Q: What does HSE06 give for a vacant O site in hexagonal lanthana (space group P-3m1, no. 164) (charge -1, spin 1/2, on the O site with 6 La at a mean 2.73 Å, about C3v symmetry, nucleus: La with 7 O at 2.31 to 2.76 Å, 3.86 Å from the atom with the most spin, mean of 3 alike) (remark: hardly checked against measurements for such a metal; this charge is never the stable one; the defect's images may have set the spin's place; the orbital term is left out, and may be large; the isotropic part lacks core polarization)?
A: The smallest-magnitude principal value of the ¹³⁹La hyperfine tensor is 14.3 MHz, the ¹³⁹La A-tensor principal component (intermediate in magnitude) is 14.9 MHz and the eigenvalue of the ¹³⁹La hyperfine interaction tensor with the largest absolute value is 15.5 MHz.